At the r2SCAN with HSE06 band edges level, Zn vacancy in ZnPtF6 [R-3] (remark: further charges may be stable) shows an unpaired electron count at charge 0 of 2, an unpaired electron count at charge -1 of 1 and an unpaired electron count at charge -2 of 0.00. According to r2SCAN with HSE06 band edges, a magnesium atom occupying an indium lattice site (Mg_In) in trigonal GaInAg₂O₄ [P3̄m1] has an unpaired electron count at charge 0 of 1 and an unpaired electron count at charge -1 of 0.00.